Simulation summary

- W(110), with half a layer of O in threefold hollows (2×1), reaction H2 → H* + H* (with one H going to the surface's O), 1.13 nm² cell: r2SCAN+rVV10 Bader charge on the reacting W atom in the transition state 0.46 e, Bader charge on the reacting O atom in the transition state -1.15 e